Computed values

wurtzite AlN alloyed with B at 16.7% of the cation sites, (0001) film, 0% biaxial strain, Al40B8N48 SQS cell, homogeneous polarization switching via the h-BN-like structure by HSE06 on r2SCAN+rVV10 geometries → computed bandgap (at the transition state) 4.43 eV
monolayer SnSe2 supported by a polar CuInP2Se6 monolayer, SnSe2 on the polar layer's Cu-free face, √3×√3 on 1×1 cells twisted by 30°, polar layer strained to fit with its dipole pointing away from the interface by rev-vdW-DF2 with spin-orbit coupling (remark: not checked against measurements) → computed bandgap 0.56 eV
Zn and Ti co-doped wurtzite GaN (8.33% and 8.33% of cation sites, respectively), (0001) film, in-plane biaxial strain 0%, a single quasi-random Ga40Zn4Ti4N48 configuration by HSE06 on r2SCAN+rVV10 geometries (remark: this method missed its lab check) → computed bandgap (counting any defect levels) 2.79 eV
AlN (wurtzite, overall cation-site occupancy: Mg 12.5%, Zr 12.5%, adjacent basal planes filled with dopants in turn), Al36Mg6Zr6N48 supercell, cell shape and volume relaxed to zero stress by PBEsol (remark: the same calculation in HSE06 missed its lab check) → computed bandgap (counting any defect levels) 2.10 eV